Calculated properties

HSE06 (partly with r2SCAN force constants) + T-matrix and Boltzmann transport run on 4H-SiC, Ga replacing C (Ga_C), 4H polytype, hexagonal (h) C site, charge +2, 3 unpaired electrons, no free-carrier scattering, averaged over directions (remark: the same calculation in r2SCAN missed its lab check on dopants that give free carriers; the defect's scattering is probably a little low; leaves out scattering by the defect's spin or reorientation; from a small supercell, whose images affect the defect strongly) finished: defect concentration nd that lowers κL by 10% at 300 K = 1.4e+18 per cm³, defect concentration nd that lowers κL by 50% at 300 K = 4.2e+19 per cm³